Computed values

| compound | system | functional | remark | quadrupole coupling C_Q of ¹⁷O [MHz] |
|---|---|---|---|---|
| amorphous InGaZnO4 generated with a cooling rate of 3 K/ps | O atom (bonded to 2 In and 2 Ga; 3.98 Å from the defect) at interstitial H (charge -1; as a hydroxyl; nearest metals Ga at 2.4 Å, Ga at 2.4 Å, Zn at 2.5 Å, In at 3.1 Å and In at 3.2 Å) | HSE06 on r2SCAN geometries | such values missed their lab check; a learned potential made the glass; metals trap two of the electrons, and in HSE06 such forms are almost never as stable as charge +1; includes a lasting rearrangement of the glass | -2.40 |